Relaxed structures from a DFT study of Co on Al's site in Al4Sb3As (P-43m)

They can include metastable forms and reference structures, such as a clean host or a free molecule. Learned potentials proposed many of the starting structures, and made any amorphous part.

A periodic cell (Al23As6CoSb18, net moment 2 μB), relaxed in HSE06:
48
Lattice="-6.0351 -6.0351 6.0351 -6.0351 6.0351 6.0351 -6.0351 0 -12.0703" pbc="T T T"
Sb -9.043 -0.024 -9.034
Al -7.496 1.47 -7.476
Al -10.598 -1.5 -7.444
Sb -9.019 -3.101 -5.978
As -12.052 -0.024 -6.02
As -6.069 0.023 -6.016
Sb -9.077 3.032 -6.039
Co -10.678 -4.616 -4.64
Al -13.472 -1.501 -4.567
Al -7.491 -1.465 -4.585
Al -10.615 1.452 -4.58
Al -4.599 1.472 -4.586
Sb -12.009 -3.089 -2.993
Sb -6.022 -3.008 -3.013
Sb -15.065 -0.028 -3.019
Sb -9.056 -0.011 -3.018
Sb -3.035 0.009 -3.03
Sb -12.077 3.032 -3.042
Al -13.506 1.459 -1.469
Al -7.489 1.455 -1.462
Al -10.685 4.637 -1.466
Al -10.617 -1.467 -1.448
Al -4.579 -1.445 -1.445
Sb -9.039 -3.002 0.026
As -12.05 0.02 -0.023
As -6.031 0.012 -0.004
Sb -9.061 3.059 -0.038
Al -13.532 -1.406 1.398
Al -1.454 -1.442 1.415
Al -10.618 1.469 1.442
Al -7.491 4.596 1.447
Al -7.462 -1.443 1.468
Al -4.57 1.438 1.459
Sb -12.097 -2.974 3.012
Sb -6.026 -3.034 3.03
Sb -9.049 0.015 3.012
Sb -15.083 0.07 3.022
Sb -6.042 3.01 3
Al -7.486 -4.611 4.581
Al -10.608 -1.443 4.591
Al -7.469 1.439 4.595
Al -13.494 1.482 4.616
Al -4.613 4.591 4.573
Sb -9.042 -3.024 6.033
As -12.062 0.003 6.045
Sb -9.054 3.004 6.032
As -6.046 6.024 6.016
Al -10.6 1.44 7.497

A periodic cell (Al23As6CoSb18, charge +1, net moment 3 μB), relaxed in HSE06:
48
Lattice="-6.0351 -6.0351 6.0351 -6.0351 6.0351 6.0351 -6.0351 0 -12.0703" pbc="T T T"
Sb -9.059 -0.052 -8.998
Al -7.52 1.445 -7.452
Al -10.656 -1.519 -7.408
As -12.07 -0.018 -6.006
As -6.064 0.023 -6.015
Sb -9.086 3.039 -6.033
Sb -8.965 -3.135 -5.95
Co -10.743 -4.614 -4.702
Al -13.484 -1.512 -4.58
Al -10.614 1.443 -4.573
Al -4.608 1.485 -4.578
Al -7.458 -1.454 -4.545
Sb -12.023 -3.108 -2.986
Sb -15.06 -0.037 -3.013
Sb -9.04 0 -3.015
Sb -3.054 0.006 -3.043
Sb -12.074 3.04 -3.037
Al -10.569 -1.479 -1.453
Al -13.466 1.404 -1.475
Al -7.481 1.471 -1.46
Al -10.695 4.674 -1.49
Al -4.573 -1.435 -1.434
Sb -9.05 3.102 -0.067
Sb -9.026 -3.017 0.028
As -12.007 -0.001 -0.03
As -6.041 0.01 -0.004
As -0.051 -0.013 -0.036
Al -1.477 -1.453 1.441
Al -13.518 -1.397 1.37
Al -10.589 1.486 1.422
Al -7.485 4.608 1.447
Al -7.457 -1.442 1.471
Al -4.59 1.421 1.477
Sb -12.105 -2.952 3.009
Sb -6.028 -3.049 3.039
Sb -9.044 0.018 3.008
Sb -15.076 0.147 2.959
Sb -12.025 3.026 3.028
Sb -6.048 3.014 3.004
Al -7.528 -4.607 4.561
Al -10.605 -1.442 4.591
Al -7.478 1.446 4.593
Al -13.465 1.492 4.619
Al -4.611 4.588 4.571
Sb -9.055 -3.039 6.045
As -12.056 0.002 6.04
Sb -9.058 3.005 6.04
Al -10.595 1.436 7.497

A periodic cell (Al23As6CoSb18, charge +1, net moment 1 μB), relaxed in HSE06:
48
Lattice="-6.0351 -6.0351 6.0351 -6.0351 6.0351 6.0351 -6.0351 0 -12.0703" pbc="T T T"
Sb -9.054 -0.037 -9.027
Al -7.481 1.42 -7.481
Sb -9.053 3.032 -6.052
Sb -9.049 -3.043 -5.97
As -12.072 0.027 -6.029
As -6.036 0.017 -6.021
Co -10.694 -4.662 -4.664
Al -7.464 -1.439 -4.56
Al -10.608 1.457 -4.572
Al -4.594 1.481 -4.578
Sb -12.002 -3.04 -3.024
Sb -15.064 -0.04 -3.003
Sb -9.033 0.016 -3.012
Sb -3.047 -0.004 -3.034
Sb -12.088 3.031 -3.013
Al -7.47 1.468 -1.451
Al -10.664 4.629 -1.466
Al -10.575 -1.443 -1.44
Al -4.585 -1.447 -1.442
Al -13.502 1.413 -1.435
Sb -9.033 -3.019 0.013
As -12.029 0.011 -0.002
As -6.033 0.002 0
As -0.035 -0.014 -0.021
Sb -9.046 3.061 -0.041
Al -13.52 -1.411 1.4
Al -10.582 1.473 1.443
Al -7.489 4.597 1.444
Al -7.46 -1.451 1.459
Al -4.592 1.439 1.465
Sb -12.093 -2.97 3.013
Sb -6.034 -3.047 3.034
Sb -9.038 -0.005 3.014
Sb -15.1 0.093 2.995
Sb -12.051 3.012 3.016
Sb -6.048 3.014 3.003
Al -7.51 -4.617 4.572
Al -4.635 -1.471 4.628
Al -10.611 -1.445 4.59
Al -13.48 1.466 4.614
Al -7.494 1.462 4.58
Al -4.619 4.578 4.581
Sb -9.05 -3.036 6.036
As -12.056 -0.007 6.046
Sb -9.068 3.005 6.039
Al -7.452 -1.47 7.445
Al -10.602 1.433 7.495
Al -7.501 4.574 7.466

A periodic cell (Al23As6CoSb18, net moment 2 μB), relaxed in DD-RSH-CAM:
48
Lattice="-6.0351 -6.0351 6.0351 -6.0351 6.0351 6.0351 -6.0351 0 -12.0703" pbc="T T T"
Sb -9.053 -0.019 -9.034
Al -7.508 1.481 -7.478
Al -10.617 -1.481 -7.435
Sb -8.982 -3.056 -6.004
As -12.07 -0.016 -6.011
As -6.051 0.037 -6.036
Sb -9.083 3.033 -6.032
Co -10.691 -4.635 -4.639
Al -7.464 -1.44 -4.591
Al -10.617 1.447 -4.579
Al -4.585 1.469 -4.597
Al -13.503 -1.477 -4.547
Sb -12.052 -3.041 -2.985
Sb -6.019 -3.004 -3.015
Sb -15.086 -0.007 -3.003
Sb -9.05 -0.01 -3.022
Sb -3.039 0.003 -3.039
Sb -12.071 3.033 -3.038
Al -10.619 -1.462 -1.453
Al -13.488 1.444 -1.461
Al -7.486 1.454 -1.464
Al -10.667 4.64 -1.471
Al -4.576 -1.447 -1.445
Sb -9.036 -3.007 0.006
As -12.032 0.016 -0.01
As -6.036 0.004 -0.009
Sb -9.057 3.056 -0.038
Al -1.468 -1.453 1.423
Al -13.508 -1.426 1.401
Al -4.58 1.431 1.45
Al -10.607 1.473 1.446
Al -7.485 4.59 1.447
Al -7.467 -1.445 1.459
Sb -12.077 -2.993 3.007
Sb -6.036 -3.022 3.041
Sb -15.019 0.031 3.034
Sb -9.046 0.008 3.015
Sb -6.04 2.996 2.998
Al -7.506 -4.611 4.572
Al -10.611 -1.448 4.595
Al -7.476 1.442 4.599
Al -13.474 1.469 4.62
Al -4.624 4.58 4.571
Sb -9.041 -3.023 6.04
Sb -9.067 2.998 6.043
As -6.089 5.993 5.985
As -12.053 -0.001 6.054
Al -10.615 1.447 7.511

A periodic cell (Al23As6CoSb18, charge -1, net moment 3 μB), relaxed in DD-RSH-CAM with forces of up to 0.26 eV/Å left:
48
Lattice="-6.0351 -6.0351 6.0351 -6.0351 6.0351 6.0351 -6.0351 0 -12.0703" pbc="T T T"
Sb -9.037 0.006 -9.059
Al -10.586 -1.446 -7.479
Al -7.476 1.487 -7.491
As -6.026 0.012 -6.052
Sb -9.043 -3.002 -6.025
As -12.067 -0.004 -6.034
Sb -9.055 3.027 -6.029
Co -10.646 -4.616 -4.614
Al -13.511 -1.447 -4.555
Al -7.479 -1.442 -4.612
Al -10.616 1.452 -4.585
Al -4.581 1.455 -4.601
Sb -12.056 -3.002 -3.012
Sb -6.045 -3.011 -3.014
Sb -15.088 0.005 -3.003
Sb -9.048 -0.007 -3.016
Sb -3.026 -0.004 -3.031
Sb -12.063 3.026 -3.024
Sb -6.024 3.01 -3.016
Al -4.585 -1.455 -1.453
Al -7.483 1.449 -1.451
Al -10.594 4.59 -1.455
Al -10.643 -1.442 -1.445
Al -13.523 1.487 -1.443
Sb -9.045 -3.01 -0.01
As -12.083 0.011 0.009
As -6.032 0 0
Sb -9.052 3.006 0.009
Al -4.569 1.448 1.443
Al -7.483 4.579 1.447
Al -7.481 -1.455 1.451
Al -13.525 -1.444 1.476
Al -10.631 1.451 1.456
Sb -6.035 -3.01 3.031
Sb -15.077 0.004 3.029
Sb -9.051 0 3.017
Sb -6.036 3.002 3.004
Al -7.485 -4.611 4.582
Al -10.614 -1.456 4.59
Al -13.518 1.428 4.586
Al -7.48 1.445 4.589
Al -4.607 4.58 4.584
Sb -9.037 -3.013 6.033
As -12.059 -0.005 6.045
Sb -9.063 3.004 6.033
As -6.056 6.012 6.011
Al -10.622 1.449 7.502
Al -7.484 4.58 7.459

A periodic cell (Al23As6CoSb18, charge -2, net moment 2 μB), relaxed in DD-RSH-CAM with forces of up to 0.22 eV/Å left:
48
Lattice="-6.0351 -6.0351 6.0351 -6.0351 6.0351 6.0351 -6.0351 0 -12.0703" pbc="T T T"
Sb -9.028 0.015 -9.052
Al -7.443 1.537 -7.523
Al -10.538 -1.462 -7.442
As -6.026 0.025 -6.067
As -12.06 -0.011 -6.027
Sb -9.047 3.034 -6.026
Sb -9.101 -3.053 -5.929
Co -10.708 -4.704 -4.691
Al -7.491 -1.442 -4.65
Al -10.612 1.46 -4.581
Al -4.585 1.462 -4.619
Al -13.47 -1.468 -4.506
Sb -11.952 -3.06 -3.072
Sb -6.065 -3.005 -3.015
Sb -15.072 0.01 -2.988
Sb -9.047 -0.014 -3.015
Sb -3.034 0.003 -3.043
Sb -12.061 3.032 -3.015
Al -4.583 -1.465 -1.461
Al -10.68 -1.444 -1.457
Al -7.487 1.45 -1.455
Al -10.565 4.627 -1.484
Al -13.546 1.533 -1.402
Sb -9.043 -2.997 -0.023
As -12.092 0.023 0.02
As -6.029 -0.005 -0.005
Sb -9.062 3.009 0.004
Al -4.559 1.44 1.434
Al -7.476 -1.462 1.455
Al -13.556 -1.405 1.511
Al -10.638 1.457 1.464
Al -7.484 4.568 1.45
Sb -12.062 -3.018 3.013
Sb -6.02 -2.999 3.048
Sb -9.048 -0.001 3.024
Sb -15.13 0.094 2.981
Sb -6.023 2.99 3.001
Al -7.482 -4.618 4.58
Al -10.611 -1.464 4.601
Al -13.533 1.403 4.577
Al -7.471 1.443 4.602
Al -4.611 4.583 4.588
Sb -9.015 -3.006 6.046
Sb -9.071 2.995 6.046
As -6.084 5.989 5.985
As -12.059 -0.009 6.055
Al -10.622 1.437 7.519
Al -7.48 4.584 7.457

A periodic cell (Al23As6CoSb18, charge -2, net moment 2 μB), relaxed in DD-RSH-CAM with forces of up to 0.16 eV/Å left:
48
Lattice="-6.0351 -6.0351 6.0351 -6.0351 6.0351 6.0351 -6.0351 0 -12.0703" pbc="T T T"
Sb -9.04 0.013 -9.06
Al -10.583 -1.455 -7.478
Al -7.476 1.508 -7.497
As -6.031 0.023 -6.053
Sb -9.041 -3.006 -6.018
As -12.062 -0.006 -6.03
Sb -9.053 3.026 -6.026
Co -10.657 -4.622 -4.626
Al -7.474 -1.44 -4.614
Al -10.617 1.466 -4.588
Al -4.586 1.451 -4.608
Al -13.505 -1.458 -4.55
Sb -12.04 -3.005 -3.009
Sb -6.055 -3.008 -3.011
Sb -15.084 0.007 -3
Sb -9.053 -0.008 -3.022
Sb -3.027 -0.001 -3.04
Sb -12.057 3.025 -3.027
Sb -6.028 3.008 -3.017
Al -4.58 -1.449 -1.457
Al -7.487 1.432 -1.452
Al -10.594 4.593 -1.45
Al -10.641 -1.435 -1.436
Al -13.521 1.504 -1.439
Sb -9.047 -3.007 -0.014
As -12.078 0.025 0.016
As -6.027 -0.015 -0.006
Sb -9.056 3.004 0.007
Al -7.483 -1.445 1.449
Al -4.568 1.436 1.431
Al -7.483 4.584 1.447
Al -13.523 -1.438 1.482
Al -10.63 1.451 1.466
Sb -6.034 -3.005 3.03
Sb -15.081 0.016 3.031
Sb -9.046 -0.001 3.025
Sb -6.027 2.996 2.999
Al -7.487 -4.607 4.579
Al -10.616 -1.446 4.59
Al -13.518 1.418 4.591
Al -7.468 1.442 4.599
Al -4.608 4.572 4.581
Sb -9.035 -3.006 6.036
As -12.056 -0.012 6.05
Sb -9.068 2.996 6.04
As -6.078 5.999 5.99
Al -10.626 1.434 7.509
Al -7.49 4.574 7.458

A periodic cell (Al23As6CoSb18, charge +2, net moment 2 μB), relaxed in DD-RSH-CAM:
48
Lattice="-6.0351 -6.0351 6.0351 -6.0351 6.0351 6.0351 -6.0351 0 -12.0703" pbc="T T T"
Sb -9.046 -0.03 -9.038
Al -7.482 1.43 -7.478
Sb -9.017 -3.012 -6.003
As -12.067 0.028 -6.024
As -6.033 0.029 -6.023
Sb -9.049 3.028 -6.048
Co -10.711 -4.671 -4.672
Al -7.458 -1.412 -4.573
Al -10.606 1.467 -4.575
Al -4.592 1.483 -4.584
Sb -12.033 -3.005 -2.982
Sb -15.065 -0.03 -2.994
Sb -9.04 0.011 -3.015
Sb -3.053 -0.008 -3.042
Sb -12.088 3.022 -3.019
Al -7.475 1.463 -1.45
Al -10.676 4.63 -1.454
Al -10.587 -1.416 -1.425
Al -4.596 -1.433 -1.443
Al -13.496 1.423 -1.433
Sb -9.028 -3.03 0.008
As -12.032 0.02 0.008
As -6.036 0.001 -0.005
Sb -9.05 3.049 -0.034
Al -13.504 -1.41 1.403
Al -4.591 1.435 1.447
Al -7.486 4.606 1.443
Al -7.457 -1.433 1.454
Al -10.594 1.477 1.45
Sb -6.035 -3.053 3.033
Sb -12.08 -2.985 3.021
Sb -15.055 0.038 3.042
Sb -9.041 -0.003 3.013
Sb -12.065 3.005 3.017
Sb -6.046 2.991 2.989
Al -7.509 -4.626 4.567
Al -10.606 -1.433 4.602
Al -4.636 -1.443 4.617
Al -13.463 1.446 4.632
Al -7.484 1.459 4.586
Al -4.618 4.571 4.566
Sb -9.036 -3.046 6.036
Sb -9.086 2.983 6.03
As -6.102 5.968 5.971
As -12.044 -0.016 6.061
Al -7.453 -1.444 7.453
Al -10.607 1.428 7.501
Al -7.513 4.57 7.453

A periodic cell (Al23As6CoSb18, charge +4), relaxed in DD-RSH-CAM with forces of up to 0.12 eV/Å left:
48
Lattice="-6.0351 -6.0351 6.0351 -6.0351 6.0351 6.0351 -6.0351 0 -12.0703" pbc="T T T"
Sb -9.052 -0.046 -9.01
Al -10.682 -1.488 -7.394
Al -7.503 1.424 -7.449
As -12.049 0.049 -6.024
As -6.05 0.006 -6.021
Sb -9.047 3.055 -6.038
Sb -9.026 -3.18 -5.919
Co -10.696 -4.662 -4.64
Al -13.41 -1.446 -4.62
Al -10.61 1.49 -4.579
Al -4.622 1.469 -4.562
Al -7.447 -1.407 -4.548
Sb -11.983 -3.095 -2.989
Sb -15.059 -0.03 -3.007
Sb -9.059 0.004 -3.033
Sb -3.047 -0.009 -3.027
Sb -12.092 3.033 -3.02
Al -7.492 1.473 -1.459
Al -10.685 4.687 -1.501
Al -10.58 -1.421 -1.423
Al -4.608 -1.427 -1.447
Al -13.442 1.411 -1.424
Sb -9.059 3.089 -0.077
Sb -9.04 -3.075 0.015
As -12.009 -0.008 -0.002
As -6.059 0.006 -0.034
Al -1.496 -1.455 1.428
Al -13.5 -1.378 1.412
Al -7.464 -1.399 1.443
Al -10.569 1.483 1.396
Al -7.502 4.609 1.435
Al -4.621 1.409 1.452
Sb -15.114 0.166 2.949
Sb -6.041 -3.057 3.015
Sb -12.097 -2.983 3.023
Sb -9.044 0.009 3.008
Sb -12.045 2.973 2.983
Sb -6.053 3.014 2.998
Al -7.487 -4.656 4.584
Al -10.616 -1.425 4.596
Al -13.446 1.469 4.625
Al -7.489 1.464 4.589
Al -4.608 4.598 4.588
As -12.07 -0.028 6.039
Sb -9.096 2.993 6.034
As -6.048 6.025 6.029
Sb -9.022 -3.041 6.055
Al -10.628 1.402 7.464

A periodic cell (Al23As6CoSb18, charge +4), relaxed in DD-RSH-CAM:
48
Lattice="-6.0351 -6.0351 6.0351 -6.0351 6.0351 6.0351 -6.0351 0 -12.0703" pbc="T T T"
Al -7.49 1.413 -7.485
Sb -9.021 -3.045 -6.011
As -12.044 0.019 -6.049
As -6.04 0.021 -6.032
Sb -9.027 3.054 -6.047
Co -10.71 -4.687 -4.644
Al -13.449 -1.426 -4.628
Al -7.453 -1.411 -4.581
Al -10.603 1.446 -4.591
Al -4.614 1.48 -4.603
Sb -12.093 3.002 -3.052
Sb -12.04 -2.997 -2.964
Sb -15.066 -0.039 -3.005
Sb -9.024 0.013 -3.02
Sb -3.062 -0.001 -3.034
Al -10.694 4.621 -1.452
Al -10.576 -1.397 -1.416
Al -4.61 -1.415 -1.439
Al -13.474 1.406 -1.41
Al -7.467 1.457 -1.439
Sb -9.015 -3.039 0.013
As -12.015 0.017 0.021
As -6.026 0.01 -0.003
Sb -9.052 3.046 -0.035
Al -1.5 -1.458 1.415
Al -13.481 -1.39 1.423
Al -7.429 -1.411 1.445
Al -4.598 1.445 1.44
Al -10.595 1.482 1.442
Al -7.5 4.625 1.434
Sb -6.035 -3.071 3.028
Sb -12.07 -2.993 3.036
Sb -9.027 0.002 3.002
Sb -3.031 -0.024 3.027
Sb -12.067 2.993 3.018
Sb -6.055 3.007 2.976
Sb -15.048 0.027 3.069
Al -7.516 -4.602 4.579
Al -4.62 -1.451 4.606
Al -10.608 -1.404 4.604
Al -13.449 1.436 4.643
Al -7.454 1.459 4.595
Al -4.663 4.593 4.603
Sb -9.05 -3.03 6.038
Sb -9.099 2.95 6.014
As -6.139 5.979 5.98
As -12.053 -0.029 6.057
Al -10.643 1.407 7.482

A periodic cell (Al23As6CoSb18, charge -4), relaxed in DD-RSH-CAM with forces of up to 0.31 eV/Å left:
48
Lattice="-6.0351 -6.0351 6.0351 -6.0351 6.0351 6.0351 -6.0351 0 -12.0703" pbc="T T T"
Sb -9.036 0 -9.059
Al -10.55 -1.497 -7.454
Al -7.462 1.542 -7.534
As -6.044 0.016 -6.075
Sb -9.058 3.021 -6.032
Sb -9.093 -3.068 -5.939
Co -10.728 -4.673 -4.706
Al -7.487 -1.451 -4.646
Al -4.606 1.436 -4.628
Al -10.639 1.471 -4.605
Al -13.482 -1.502 -4.519
Sb -11.957 -3.07 -3.067
Sb -3.041 0.004 -3.062
Sb -6.073 -3.006 -3.004
Sb -15.079 -0.002 -2.995
Sb -9.071 -0.028 -3.035
Sb -12.061 3.022 -3.027
Sb -6.039 3.011 -3.019
Al -4.58 -1.451 -1.466
Al -7.505 1.41 -1.462
Al -10.57 4.625 -1.477
Al -10.68 -1.453 -1.445
Al -13.553 1.537 -1.421
Sb -9.047 -3.006 -0.02
As -12.097 0.015 0.012
As -6.039 -0.026 -0.024
Sb -9.067 3.009 0.001
Al -7.483 -1.447 1.444
Al -4.558 1.416 1.422
Al -7.489 4.585 1.436
Al -13.557 -1.41 1.507
Al -10.652 1.439 1.457
Sb -6.026 -3.013 3.037
Sb -9.052 -0.004 3.017
Sb -15.163 0.089 2.953
Sb -6.02 2.977 2.983
Al -7.485 -4.628 4.572
Al -10.627 -1.446 4.588
Al -13.555 1.362 4.56
Al -7.463 1.443 4.603
Al -4.63 4.566 4.582
Sb -9.026 -3.017 6.033
As -12.067 -0.015 6.037
As -6.036 -0.028 6.033
Sb -9.076 2.977 6.045
As -6.078 6.009 5.992
Al -7.484 4.564 7.436
Al -10.628 1.418 7.516

A periodic cell (Al23As6CoSb18, charge +3, net moment 1 μB), relaxed in DD-RSH-CAM:
48
Lattice="-6.0351 -6.0351 6.0351 -6.0351 6.0351 6.0351 -6.0351 0 -12.0703" pbc="T T T"
Sb -9.048 -0.022 -9.036
Al -7.484 1.436 -7.481
Sb -9.026 -3.013 -5.997
As -12.069 0.038 -6.021
As -6.038 0.037 -6.016
Sb -9.047 3.024 -6.043
Co -10.702 -4.685 -4.665
Al -13.482 -1.425 -4.613
Al -7.469 -1.4 -4.575
Al -10.607 1.475 -4.568
Al -4.603 1.491 -4.582
Sb -12.03 -3.011 -2.99
Sb -15.07 -0.019 -2.995
Sb -9.036 0.02 -3.006
Sb -3.056 -0.003 -3.034
Sb -12.086 3.021 -3.008
Al -10.586 -1.401 -1.427
Al -4.6 -1.423 -1.438
Al -13.505 1.431 -1.433
Al -7.471 1.467 -1.438
Al -10.681 4.646 -1.442
Sb -9.03 -3.037 0.008
As -12.037 0.026 0.004
As -6.034 0.003 -0.004
Sb -9.045 3.052 -0.024
Al -1.481 -1.456 1.427
Al -13.5 -1.395 1.403
Al -7.457 -1.413 1.45
Al -4.6 1.437 1.448
Al -10.605 1.485 1.442
Al -7.482 4.629 1.45
Sb -6.035 -3.054 3.03
Sb -12.08 -2.983 3.033
Sb -9.044 0.003 3.01
Sb -12.071 3.006 3.017
Sb -6.052 2.992 2.993
Sb -15.051 0.04 3.055
Al -7.501 -4.609 4.581
Al -10.609 -1.409 4.607
Al -4.642 -1.423 4.619
Al -13.453 1.445 4.641
Al -7.485 1.469 4.59
Al -4.614 4.586 4.57
Sb -9.044 -3.046 6.04
Sb -9.086 2.987 6.027
As -6.112 5.961 5.971
As -12.041 -0.01 6.069
Al -10.608 1.438 7.496

A periodic cell (Al23As6CoSb18, net moment 4 μB), relaxed in DD-RSH-CAM:
48
Lattice="-6.0351 -6.0351 6.0351 -6.0351 6.0351 6.0351 -6.0351 0 -12.0703" pbc="T T T"
Sb -9.031 0.009 -9.05
Al -10.616 -1.424 -7.465
Al -7.469 1.496 -7.487
As -6.019 0.035 -6.053
Sb -9.028 -3.013 -6.019
As -12.073 0.007 -6.02
Sb -9.061 3.023 -6.03
Co -10.674 -4.647 -4.642
Al -13.502 -1.445 -4.552
Al -7.461 -1.409 -4.625
Al -10.618 1.461 -4.584
Al -4.579 1.463 -4.597
Sb -12.038 -3.01 -3.015
Sb -6.05 -3.016 -3.027
Sb -15.086 0.007 -2.997
Sb -9.06 -0.012 -3.028
Sb -3.026 -0.004 -3.038
Sb -12.069 3.023 -3.025
Sb -6.024 3.013 -3.01
Al -4.591 -1.443 -1.461
Al -7.487 1.446 -1.454
Al -10.612 4.605 -1.456
Al -10.642 -1.437 -1.438
Al -13.496 1.463 -1.43
Sb -9.042 -3.011 -0.003
As -12.064 0.008 0.019
As -6.03 -0.002 -0.006
Sb -9.062 3.007 -0.002
Al -4.572 1.446 1.436
Al -7.484 4.576 1.444
Al -13.523 -1.442 1.46
Al -7.472 -1.442 1.455
Al -10.62 1.45 1.463
Sb -6.036 -3.018 3.04
Sb -15.054 0.004 3.041
Sb -9.052 -0.004 3.021
Sb -6.029 2.992 2.999
Al -7.496 -4.615 4.577
Al -10.612 -1.448 4.603
Al -13.507 1.441 4.6
Al -7.478 1.447 4.589
Al -4.608 4.572 4.576
Sb -9.03 -3.016 6.037
Sb -9.078 2.992 6.033
As -6.087 5.978 5.979
As -12.061 -0.007 6.054
Al -10.627 1.446 7.508
Al -7.492 4.581 7.456

A periodic cell (Al23As6CoSb18, charge +1, net moment 3 μB), relaxed in DD-RSH-CAM with forces of up to 0.10 eV/Å left:
48
Lattice="-6.0351 -6.0351 6.0351 -6.0351 6.0351 6.0351 -6.0351 0 -12.0703" pbc="T T T"
Sb -9.054 -0.016 -9.035
Al -7.513 1.479 -7.469
Al -10.619 -1.466 -7.436
Sb -8.988 -3.078 -5.999
As -12.065 -0.014 -6.01
As -6.051 0.038 -6.034
Sb -9.085 3.032 -6.032
Co -10.696 -4.649 -4.645
Al -7.469 -1.424 -4.602
Al -10.615 1.452 -4.58
Al -4.594 1.474 -4.594
Al -13.487 -1.464 -4.547
Sb -12.041 -3.064 -2.974
Sb -15.078 -0.011 -3.001
Sb -9.049 -0.01 -3.021
Sb -3.044 -0.002 -3.042
Sb -12.078 3.026 -3.048
Al -13.48 1.447 -1.459
Al -7.486 1.462 -1.467
Al -10.683 4.643 -1.472
Al -10.623 -1.441 -1.448
Al -4.588 -1.432 -1.446
Sb -9.036 -3.017 0.005
As -12.032 0.019 -0.006
As -6.04 0.007 -0.011
Sb -9.057 3.057 -0.045
Al -13.509 -1.416 1.397
Al -1.476 -1.442 1.415
Al -4.583 1.436 1.443
Al -10.602 1.479 1.441
Al -7.485 4.595 1.444
Al -7.46 -1.432 1.46
Sb -12.076 -2.987 3.012
Sb -6.032 -3.034 3.042
Sb -9.046 0.01 3.01
Sb -12.064 3.02 3.013
Sb -6.039 2.99 2.997
Sb -15.018 0.023 3.051
Al -7.508 -4.614 4.57
Al -10.6 -1.441 4.601
Al -7.468 1.442 4.6
Al -13.462 1.46 4.632
Al -4.623 4.588 4.571
Sb -9.028 -3.031 6.046
Sb -9.077 2.984 6.035
As -6.098 5.986 5.977
As -12.044 -0.013 6.059
Al -10.615 1.44 7.512

A periodic cell (Al23As6CoSb18, charge +1, net moment 1 μB), relaxed in DD-RSH-CAM:
48
Lattice="-6.0351 -6.0351 6.0351 -6.0351 6.0351 6.0351 -6.0351 0 -12.0703" pbc="T T T"
Sb -9.041 -0.027 -9.032
Al -7.486 1.441 -7.469
Sb -9.004 -2.986 -6.029
As -12.073 0.03 -6.025
As -6.03 0.033 -6.021
Sb -9.057 3.041 -6.041
Co -10.71 -4.647 -4.666
Al -7.454 -1.418 -4.568
Al -10.61 1.465 -4.575
Al -4.581 1.476 -4.585
Sb -12.041 -2.995 -2.982
Sb -15.066 -0.031 -2.994
Sb -9.046 0.011 -3.016
Sb -3.05 -0.01 -3.043
Sb -12.085 3.038 -3.021
Al -7.477 1.461 -1.455
Al -10.59 -1.427 -1.423
Al -4.593 -1.444 -1.445
Al -13.493 1.425 -1.442
Al -10.67 4.617 -1.446
Sb -9.03 -3.018 0.006
As -12.035 0.022 0.008
As -6.04 -0.004 -0.006
Sb -9.044 3.049 -0.027
Al -13.496 -1.429 1.411
Al -4.592 1.428 1.449
Al -7.482 4.596 1.444
Al -7.468 -1.449 1.458
Al -10.595 1.47 1.452
Sb -12.074 -2.989 3.021
Sb -6.041 -3.043 3.03
Sb -15.051 0.023 3.043
Sb -9.042 0.001 3.017
Sb -12.062 3.011 3.016
Sb -6.046 2.995 2.99
Al -7.513 -4.628 4.561
Al -4.643 -1.452 4.609
Al -10.604 -1.448 4.597
Al -13.47 1.453 4.63
Al -7.491 1.457 4.583
Al -4.62 4.563 4.565
Sb -9.04 -3.045 6.036
Sb -9.08 2.996 6.031
As -6.096 5.975 5.969
As -12.042 -0.01 6.06
Al -7.463 -1.455 7.452
Al -10.602 1.434 7.505
Al -7.51 4.569 7.453
